Calculated properties

compound & system & theory & remark & mean d(M–F_2c) at the surface [Å] & average q$_{Bader}$ of surface F bound to 2 cations [e] & mean d(M–O_2c) at the surface [Å] & average q$_{Bader}$ of surface O bound to 2 cations [e] & mean d(M–O_4c) at the surface [Å] & average q$_{Bader}$ of surface O bound to 4 cations [e] \\
\hline
c-CeO$_{2}$(100) (fluorite, Fm-3m, free-standing slab, 6 cation layers) & each face losing 1 O per 29 Å² and gaining 2 F for every O lost & r2SCAN+rVV10 & not checked against measurements & 2.31 & -0.73 & 2.09 & -1.00 & 2.42 & -1.21 \\